Calculated properties

Calculations on Fe7PtPd6 [P4/mmm] (+1.5% biaxial strain in the (001) plane, other dimensions held) with EAM (force field) yield a ΔE vs. the undeformed cell of 6.943 meV/atom and a ⟨σ∥⟩ (tension positive) of 5.417 GPa.
With PBEsol, we obtain for Pb3CdSn2S6 [Cmmm] (+0.75% biaxial strain in the (100) plane) a ΔE vs. the undeformed cell of 1.175 meV/atom and a ⟨σ∥⟩ (tension positive) of 1.119 GPa.
With r²SCAN, we obtain for ordered Ba0.5Sr0.5TiO3 [P4/mmm, no. 123] (-0.5% biaxial strain in the (110) plane) a ΔE vs. the undeformed cell of 0.897 meV/atom and a ⟨σ∥⟩ (tension positive) of -1.983 GPa.
Calculations on a nanosheet of ordered W0.25Mo0.75S0.25Se1.75 (+2% biaxial strain in its plane) with SevenNet-0 (machine-learned potential) yield a ΔE vs. the undeformed cell of 10.22 meV/atom and an average in-plane stress σ2D (+ tensile, − compressive) of 2.499 N/m.
With MACE-MPA-0+D3(BJ) (machine-learned potential), we obtain for bayerite (H3AlO3) (-3% biaxial strain in the (100) plane) a ΔE vs. the undeformed cell of 10.36 meV/atom and a ⟨σ∥⟩ (tension positive) of -7.847 GPa.
With PBE+D3(BJ), we obtain for ordered W0.5Mo0.5STe [P3m1, no. 156] (+3% biaxial strain in the (0001) plane) a ΔE vs. the undeformed cell of 23.43 meV/atom and a ⟨σ∥⟩ (tension positive) of 5.841 GPa.
With CHGNet 0.3.0 (machine-learned potential), we obtain for CuH [P63mc] (+2% biaxial strain in the (10-10) plane) a ΔE vs. the undeformed cell of 1.124 meV/atom and a ⟨σ∥⟩ (tension positive) of 1.110 GPa.
Calculations on a nanosheet of Bi1 I6 Sb1 (+0.8% biaxial strain in its plane) with PBEsol yield a ΔE vs. the undeformed cell of 0.288 meV/atom and an average in-plane stress σ2D (+ tensile, − compressive) of 0.117 N/m.
With PET-MAD-S 1.6 (machine-learned potential), we obtain for Pb4Zn2SeTe5 [Pm] (-0.8% biaxial strain in the (010) plane) a ΔE vs. the undeformed cell of 0.741 meV/atom and a ⟨σ∥⟩ (tension positive) of -0.425 GPa.
Calculations on Au1 Cu1 La2 Se4 [Pma2, no. 28] (-1.2% biaxial strain in the (001) plane) with MACE-MPA-0 (machine-learned potential) yield a ΔE vs. the undeformed cell of 1.625 meV/atom and a ⟨σ∥⟩ (tension positive) of -0.868 GPa.
Calculations on beta-Si3N4 (+0.5% biaxial strain in the (0001) plane) with PET-OMat-S (machine-learned potential) yield a ΔE vs. the undeformed cell of 0.872 meV/atom and a ⟨σ∥⟩ (tension positive) of 2.621 GPa.
Calculations on Cd2 Mg1 Se1 Te2 [P3m1, no. 156] (+2% biaxial strain in the (0001) plane, other dimensions held) with SevenNet-l3i5+D3(BJ) (machine-learned potential) yield a ΔE vs. the undeformed cell of 7.135 meV/atom and a ⟨σ∥⟩ (tension positive) of 1.708 GPa.
With PET-OMat-S (machine-learned potential), we obtain for Ag4 Al1 O6 V1 [F222, no. 22] (+1% uniaxial strain along [010]) a ΔE vs. the undeformed cell of 0.141 meV/atom and a uniaxial tensile stress (negative in compression) of 0.401 GPa.
Calculations on Al3 As1 N1 P1 [P3m1, no. 156] (+2.4% uniaxial strain along [0001]) with r2SCAN+D4 yield a ΔE vs. the undeformed cell of 6.648 meV/atom and a uniaxial tensile stress (negative in compression) of 5.120 GPa.
With PBEsol, we obtain for cubic diamond (C) (-0.75% biaxial strain in the (111) plane) a ΔE vs. the undeformed cell of 2.868 meV/atom and a ⟨σ∥⟩ (tension positive) of -9.903 GPa.
Calculations on S5 Se1 Zn6 [P3m1, no. 156] (-1.5% biaxial strain in the (0001) plane) with PET-OMat-S (machine-learned potential) yield a ΔE vs. the undeformed cell of 4.260 meV/atom and a ⟨σ∥⟩ (tension positive) of -2.242 GPa.